Computed values

Crystal & Symmetry & Functional & Remark & Highest zone-center phonon frequency [cm-1] \\
\hline
Mo3 Pt5 & Cmmm & GGA-PBEsol & without LO-TO splitting & 225 \\
Ag3 Au1 Ti4 Zr4 & I4mm & SevenNet-l3i5 (machine-learned potential) & without LO-TO splitting & 220 \\